Computed values

Cd4HgSeTe4 in Cm, no. 8 by Stillinger-Weber (force field) -> incompressibility 45 GPa
Mg9LaSc2 in C2/m, Zr substituting for Sc, 1 in 6 by GGA-PBEsol -> substitutional energy 0.51 eV